Within PBE0-D3(BJ), the gas-phase reaction Ir(acac)3 → Ir(acac)2(CH3) + CH3C(O)CHCO (acac: acetylacetonate) (remark: not checked against measurements) is found to have a ΔH_298K of reaction of 223.5 kJ mol⁻¹ and a ΔS_rxn (298 K, 1 bar) of 236 J/(mol K).
The etch step (*O)2SiF2 + HF(g) → (*O)SiF3 + *OH (HF breaking the Si-O back bond; once the site has reacted with 1 HF) on OH-terminated a-SiO2, 4.1 OH/nm² (initial bond lengths at one Si site: Si–F 1.57 and 1.57 Å, Si–O 1.61 and 1.61 Å, cell area 1.45 nm²) was studied in HSE06-D3(BJ)//r²SCAN+rVV10 (remark: r2SCAN+rVV10 missed its lab check on barriers; one patch of a glass that a learned potential made; one site of one small amorphous model; the surface is metastable, as it has a lower form), where its energy barrier from the adsorbed state equals 1.55 eV, its transition state energy with respect to the separated reactants equals 0.87 eV and its backward reaction barrier equals 1.37 eV.
Within ωB97M-V//ωB97X-D3(BJ), the gas-phase dissociation IrO2(OH)2⁻ → IrO(OH)2 + O⁻ (remark: not checked against measurements; unsure, as CCSD(T) disagrees) is found to have a reaction energy for dissociation at 0 K of 4.46 eV.
The reaction Hf(OtBu)4 → Hf(OtBu)3* + OtBu* (Hf(OtBu)4 = tetrakis(tert-butoxo)hafnium) at a full inhibitor layer of acetylacetone (enol) (bound by Hacac → C5H7O2* + ½ H2; 2.7 per nm²), less one molecule per cell, on pristine Cu(111) (at a gas pressure of 10 Pa, in a 1.48 nm² simulation cell) was studied in transition-state theory on r²SCAN+rVV10 (remark: not checked against measurements; a product has no bond to the surface, and might desorb; an unconfirmed saddle; includes a rearrangement of the surface; the inhibitors move aside, over an unknown barrier; with estimated vibrations), where its log10(r_net / s⁻¹) per site at 150 °C, competing reactions neglected equals -1.4, its log10(r_net / s⁻¹) per site at 250 °C, competing reactions neglected equals -2.0 and its log10(r_net / s⁻¹) per site at 350 °C, competing reactions neglected equals -2.4.
Mn on Si's site in GeSi3 (space group P-4m2) (an ordered alloy, on the 2g site with 2 Si + 2 Ge neighbours at a mean 2.38 Å) was studied in DD-RSH-CAM, where its d_NN(Mn–Si) at q = +1 equals 2.55 Å, its Mn dopant offset from the lattice site at q = +1 equals 0.02 Å, its d_NN(Mn–Si) at q = 0 equals 2.48 Å, its Mn dopant offset from the lattice site at q = 0 equals 0.10 Å, its d_NN(Mn–Si) at q = -1 equals 2.48 Å and its Mn dopant offset from the lattice site at q = -1 equals 0.07 Å.
an isolated pair of neutral Cr and Mo atoms (lowest electronic state found, spin-unrestricted) was studied in scalar-relativistic r²SCAN, where its S² expectation value at an internuclear distance of 2 Å equals 3.25.
Within DFT-PBEsol, Pca2₁ ZrO2 with 6.25% Ti on the cation sites (film orientation (111), biaxial strain 0%, one Zr30Ti2O64 SQS, switching path: uniform, via Pbcm, oxygen through the cation planes) (remark: the same calculation in r2SCAN+rVV10 missed its lab check; real films switch at far lower fields) is found to have an ideal coercive field from the steepest point of the switching energy profile, forward of 13.4 MV/cm and an intrinsic coercive field from the maximum slope of the switching path, backward of 13.8 MV/cm.
Within hybrid DFT (HSE06), O_i in amorphous InGaZnO4 with a low mass density of 4.75 g/cm³ (at a site where it rests at charge 0 as a peroxide ion, with O bonded to Ga at 1.90 Å, In at 2.28 Å, and O bonded to Zn at 2.15 Å, In at 2.25 Å, In at 2.26 Å) (remark: a learned potential made the glass; not checked against measurements, and a related check on crystals missed; a single hole may be bound too weakly; one site in one model) is found to have a transition level ε(-/0) measured down from the CBM of 0.72 eV and a transition level ε(-/0) measured from the VBM of 1.89 eV.
An O atom (of a hydroxyl; neighbours Ga at 1.90 Å (which has 4 O), Ga at 1.97 Å (5 O); H at 0.971 Å; 0.97 Å from the defect) at interstitial H (charge +1; as a hydroxyl; nearest metals Ga at 2.4 Å, Ga at 2.4 Å, Zn at 2.4 Å, Ga at 2.7 Å and Zn at 2.8 Å) in amorphous InGaZnO_x (In/Ga/Zn molar ratio 1/2/1) was studied in r²SCAN with a full core hole (remark: such values missed their lab check; a learned potential made the glass), where its E_onset(with defect) − E_onset(without defect) for the same atom's O K-edge absorption equals 1.59 eV and its O K-edge absorption centroid shift relative to the same atom without the defect equals 0.90 eV.
the gas-phase reaction Y(dmae)3 → Y(dmae)2 + dmae (dmae: 2-dimethylaminoethoxo) was studied in a collision-limit estimate on r²SCAN-D4//PBE0-D3(BJ) (remark: not checked against measurements; the functionals disagree widely), where its upper-bound log10 k(p→∞) at 200 °C, with k in s⁻¹ equals -32.4, its upper-bound log10 k(p→∞) at 300 °C, with k in s⁻¹ equals -23.0 and its upper-bound log10 k(p→∞) at 400 °C, with k in s⁻¹ equals -16.4.
an unsupported (001) nanosheet comprising 6 cationic layers of orthorhombic Pca21-HfO2 (c is the polar axis, NH on O sites at 2 per 26 Å² on each surface, faces assigned from the as-cleaved polarization) was studied in one-shot HSE06 on r²SCAN+rVV10 orbitals and geometries (remark: not checked against measurements; the film left that phase as it relaxed, and what it became depends on the search; rough, as the bare film leaves this phase), where its substitution energy relative to the clean slab, per O replaced by NH, with NH3 as reactant and H2O as by-product (negative if exothermic) equals 0.994 eV.
CH3O(a) → CH3(a) + O(a) on CoAl(110)-Al/Co was studied in RPBE//rev-vdW-DF2 (remark: not checked against measurements), where its Δ_rE for separately adsorbed species equals -0.53 eV.
Within hybrid DFT (HSE06), H interstitial in amorphous In-Zn-O (In:Zn = 5:1) (174-atom model no. 7, E_F = E_CBM, chemical potential from ½H2) (remark: a learned potential made the glass; not checked against measurements; the trap may ionise in a larger cell) is found to have a ΔE_f of OH adjacent to two trapped electrons at its lowest-energy site (q = -1) of 0.79 eV.
The etch step *Ti + *NH2 + HCl(g) → *Ti-Cl + NH3(g) (HCl turning NH2 into NH3; once the site has reacted with 2 HCl) on clean TiN(100) slab (1.16 nm² slab cell) was studied in r²SCAN+rVV10 (remark: not checked against measurements; its electronic state is in doubt), where its adsorption energy before reaction (negative if bound) equals -0.83 eV.
Within r²SCAN + Boltzmann transport, hexagonal ScOs2 (space group P6_3/mmc, No. 194) (remark: this method missed its lab check; the mean free path is too short for Boltzmann transport to be reliable) is found to have a phonon-limited electrical resistivity along a at 373 K of 132 μΩ-cm, a c-axis phonon-limited resistivity at 373 K of 46.8 μΩ-cm and a direction-averaged phonon-limited resistivity at 373 K of 82.3 μΩ-cm.
Within ωB97M-V//ωB97X-D3(BJ), gaseous Ru(dmpd)⁺ (cation of: (2,4-dimethylpentadienyl)ruthenium) is found to have a spin multiplicity of the ground state of 1.
a lone P ad-atom on Mo(110) was studied in RPBE (remark: the same calculation in r2SCAN+rVV10 missed its lab check on barriers), where its minimum activation energy for surface diffusion by hopping equals 0.775 eV.
Within ωB97M-V//r²SCAN+rVV10, the reaction Zn (adatom) + Al (top layer) → Zn (top layer) + Al (adatom) (an adatom's exchange into the top layer) on bare AlN(11-20) (in-plane supercell area 1.07 nm²) (remark: not checked against measurements) is found to have a ΔE‡ of 2.83 eV and a reverse activation energy from an intermediate of 0.32 eV.
Within harmonic transition-state theory on optB88-vdW//rev-vdW-DF2, the reaction Mo((CH3)3CN)2* → Mo(CH3C(CH2)(CH3)N)((CH3)3CN)* + H* on Si-terminated Mo3Si(110) (remark: the same calculation in rev-vdW-DF2 missed its lab check on barriers) is found to have a log₁₀ of the forward rate constant k_f (s⁻¹) at 200 °C of 2.0, a log₁₀ of the forward rate constant k_f (s⁻¹) at 300 °C of 3.8, a log₁₀ of the forward rate constant k_f (s⁻¹) at 400 °C of 5.1 and a log10 k_b (s⁻¹ per site, unit coverages) at 300 °C of 9.5.
the reaction Ti(CH3CH(CH3)O)2* + H* → Ti(CH3CH(CH3)O)* + CH3CH(CH3)OH* on Al-terminated Al3Ti(110) was studied in r²SCAN+rVV10//rev-vdW-DF2 (remark: the same calculation in rev-vdW-DF2 missed its lab check; may include the slab's own magnetism; the saddle is only one stage's, and another may be higher; DFT didn't follow the whole path), where its transition-state energy relative to the separately adsorbed reactants equals 2.17 eV.
a Ge(111) substrate with a GeO2 overlayer (at interface 1) was studied in HISS (remark: one small model of the interface; the same calculation in HSE06 missed its lab check), where its valence band discontinuity, E_v(Ge) − E_v(amorphous GeO2) equals 3.80 eV and its ΔE_C = E_C(a-GeO2) − E_C(Ge) equals 1.56 eV.
rutile TiO2 with 2 Sc for Ti and 1 O vacancy in 8 formula units (lowest arrangement found, (101) film clamped to the lattice of MoO2, space group P1) was studied in r²SCAN+rVV10 (remark: not checked against measurements), where its ECN of Sc equals 5.9, its largest Sc displacement magnitude u_max from ideal positions equals 0.13 Å and its largest O displacement magnitude u_max from ideal positions equals 0.19 Å.
Within RPBE//rev-vdW-DF2, SiH2I adsorbed on Si/Ti-terminated Ti5Si3(0001) (remark: the same calculation in rev-vdW-DF2 missed its lab check; the program warned about an electronic state) is found to have an E_form (ref. SiH4(g), HI(g), H2(g)) of -2.31 eV.
A fluorine-on-nitrogen substitution (F_N) in GaN (neutral, F relaxed off-center, resembling a vacancy-interstitial pair) was studied in DFT-PBEsol, where its interatomic distance between F and the closest of the nitrogen atoms neighboring it or its unrelaxed position equals 2.53 Å, its F–N stretching force constant for the nearest N among the neighbors of F and of its initial site equals 3.7 eV/Å², its fluorine–gallium separation for the 4th closest Ga in the combined coordination environment of F and its unrelaxed site equals 2.83 Å and its longitudinal spring constant between fluorine and its 4th nearest gallium atom among the neighbors of its relaxed and initial positions equals 1.1 eV/Å².
Within optB88-vdW//rev-vdW-DF2, the reaction NH* + O* → OH* + N* on Ru/Si-terminated CsCl-type RuSi(110) (remark: the same calculation in rev-vdW-DF2 missed its lab check) is found to have a transition-state energy relative to the separately adsorbed reactants of 1.20 eV.
Within ωB97M-V//ωB97X-D3(BJ), gaseous Se(SiMe3)Cl (name: chloro(trimethylsilyl)selenium) is found to have an E(cation, optimized) − E(cation, neutral geometry) of -0.30 eV and an E(anion//anion) − E(anion//neutral) of -1.47 eV.
gaseous Si(nBu)F2⁻ (singlet, anion of: butyldifluorosilicon) was studied in ωB97X-D3(BJ), where its zero-point energy equals 3.465 eV.
A Zn atom (bonded to 4 O; 2.05 Å from the defect) at an O vacancy holding one H (charge -1; as H on metal; the missing O was bonded to 2 In and 2 Zn; nearest metals Zn at 1.9 Å, Zn at 2.0 Å, In at 2.2 Å, In at 2.4 Å and Zn at 3.3 Å) in amorphous In-Zn oxide (In:Zn = 1:2) was studied in HSE06 on r²SCAN geometries (remark: such values missed their lab check; a learned potential made the glass; it may ionize in a larger cell; metals trap two of the electrons, and in HSE06 such forms are almost never as stable as charge +1), where its ⁶⁷Zn quadrupole coupling constant (C_Q) equals -28.4 MHz.
Within HISS, an O vacancy with added 2 H near the interface of Al2O3 on Si(001) (0.2 Å into the amorphous Al2O3 from interface 1, the upper (001) face of Si against Al2O3) (remark: one site in one model; shallow levels aren't counted; the passivant doesn't stay bonded at the defect; includes a wider rearrangement of the stack; its depth differs with its charge) is found to have an equilibrium trap charge state with E_F at E_v of Si of 2 e and a charge state of lowest formation energy at the Si conduction band minimum of 0.00 e.
Within CCSD(T)//ωB97X-D3(BJ), the gas-phase dissociative electron attachment e⁻ + GaMe(NCO) → GaMe + NCO⁻ (remark: not checked against measurements) is found to have a thermochemical threshold E_th(0 K) of -0.71 eV.
6-atom Au nanocluster on ML h-BN (lowest-energy flat-lying configuration) was studied in r²SCAN+rVV10, where its minimum Au-Au interatomic distance in the cluster equals 2.60 Å, its shortest interatomic distance to B in the surface equals 3.07 Å, its Σq_Bader over the cluster atoms equals -0.01 e, its cluster-projected net spin moment, Hirshfeld scheme equals 0.0 μB and its cluster–substrate binding energy excluding the relaxation of the detached cluster (positive = bound) equals 1.25 eV.
Within hybrid DFT (HSE06), an interstitial ruthenium atom (Ru_i) in monoclinic ZrO2 (space group P2_1/c, No. 14) (remark: a lower state may be missing; less sure for a partly filled d or f shell; the host's gap may be too narrow; this method missed its lab check) is found to have a transition level ε(3+/4+) measured from the VBM of 1.19 eV, a transition level ε(3+/4+) measured down from the CBM of 4.08 eV, a transition level ε(2+/3+) measured from the VBM of 1.81 eV, a transition level ε(2+/3+) measured down from the CBM of 3.45 eV, a transition level ε(+/2+) measured from the VBM of 2.93 eV and a transition level ε(+/2+) measured down from the CBM of 2.34 eV.